Simulation summary

compound, symmetry, system, functional, remark, result
Si4Se7S, P3m1, -, rVV10, -, electron band mass 0.40 m_e
VPd7 intermetallic, I4/mmm, -, HSE06, -, atomic volume 14.6 Å³/atom
calcium scandium oxide CaSc2O4, Fd-3m, -, MACE-MPA-0+D3(BJ) (machine-learned potential), -, "vL (polycrystal) 7.394 km/s; speed of sound (shear waves, polycrystal) 3.554 km/s; Debye temperature from elastic constants 501.4 K"
Y2AsTe, R-3m, -, r²SCAN, without LO-TO splitting, highest-frequency Γ mode without LO–TO splitting 209 1/cm
tungsten oxide W2O3, R-3c, -, vdW-DF2, -, calculated band-gap energy 0.00 eV
lanthanum silver cadmium antimonide LaAgCdSb2, P3m1, strained +4.5% in shear between [11-20] and [1-100], SevenNet-0 (machine-learned potential), -, strain energy 2.818 meV atom⁻¹; shear stress 0.685 GPa
TlGeSbBr6, P312, -, revTPSS, doubtful, electron band mass 0.43 m_e
TaHf3CN3, P3m1, -, PBEsol, -, bulk modulus K 284 GPa